First-principles data

Sr3Co2O5Cl2 (Fmmm) / r²SCAN+U / net magnetic moment 0.00 μB/atom
CsSrBi (P4/nmm, no. 129) / HSEsol / net magnetic moment 0.00 μB/atom
Rb2Sn2O3 (Pmmn, no. 59) / DFT (PBE) / net magnetic moment 0.00 μB/atom
Cs2AgBiI6 (P-3m1, no. 164) / r²SCAN+rVV10 / net magnetic moment 0.00 μB/atom
ScHS (P-6m2, no. 187) / HSEsol / net magnetic moment 0.00 μB/atom
Ba2IrH5 (P4/nmm) / r2SCAN meta-GGA / net magnetic moment 0.00 μB/atom
NbS2I2 (P-1, no. 2) / HSEsol / net magnetic moment 0.00 μB/atom
ThNTe2 (Cmcm) / rev-vdW-DF2 / net magnetic moment 0.00 μB/atom
KTb(SO4)2 (P-3m1, no. 164) / r2SCAN meta-GGA (remark: 4f moments left out) / net magnetic moment 0.00 μB/atom
NiVOF5 (P-1, no. 2) / r²SCAN+U+rVV10 / net magnetic moment 0.00 μB/atom
CaNi2Si (Pmmn) / DFT (PBE) / net magnetic moment 0.00 μB/atom
Ti2Fe2Co5Al5 (R-3m, no. 166) / r2SCAN meta-GGA / net magnetic moment 0.00 μB/atom
Hg12Te7 (Amm2, no. 38) / r2SCAN meta-GGA / net magnetic moment 0.00 μB/atom
Hf2MoRe3 (R-3m, no. 166) / r2SCAN meta-GGA / net magnetic moment 0.00 μB/atom
Co2S3 (R-3c, no. 167) / r2SCAN meta-GGA / net magnetic moment 0.00 μB/atom
V2Rh4ZnGa (P4/mmm, no. 123) / DFT (PBE) / net magnetic moment 0.29 μB/atom
AgHgSI (Pmma, no. 51) / r²SCAN+rVV10 / net magnetic moment 0.00 μB/atom
Nb2V3Si3B (Cmcm, no. 63) / r2SCAN meta-GGA / net magnetic moment 0.00 μB/atom
KBaRuH7 (P-421m, no. 113) / DFT (PBEsol) / net magnetic moment 0.00 μB/atom
Dion–Jacobson RbLaTa2O7 / HSE06 hybrid DFT / net magnetic moment 0.00 μB/atom
MnBrF (Pmn21, no. 31) / r²SCAN+U+rVV10 / net magnetic moment 0.00 μB/atom
YScPt (Pnma, no. 62) / r2SCAN meta-GGA / net magnetic moment 0.00 μB/atom
Cs4SrCl6 (R-3c, no. 167) / r²SCAN+rVV10 / net magnetic moment 0.00 μB/atom
RaMg2Cl6 (P-31m, no. 162) / r²SCAN+rVV10 / net magnetic moment 0.00 μB/atom
AgMnCl3 (Cmcm, no. 63) / r2SCAN meta-GGA / net magnetic moment 0.00 μB/atom
Cs3AgSn4 (Pmmn, no. 59) / DFT (PBE) / net magnetic moment 0.00 μB/atom
TlHgF3 (Pnma, no. 62) / r2SCAN meta-GGA / net magnetic moment 0.00 μB/atom
LiY2B6 (Pmma, no. 51) / r2SCAN meta-GGA / net magnetic moment 0.00 μB/atom
In2CrAsTe3 (R3m, no. 160) / r²SCAN+rVV10 (remark: the magnetic order is undecided) / net magnetic moment 0.00 μB/atom
Ni2ZnGa (P4/mmm) / r2SCAN meta-GGA / net magnetic moment 0.00 μB/atom
AlAs / HSEsol / net magnetic moment 0.00 μB/atom
YbBi2Te4 (I41/amd, no. 141) / r2SCAN meta-GGA / net magnetic moment 0.01 μB/atom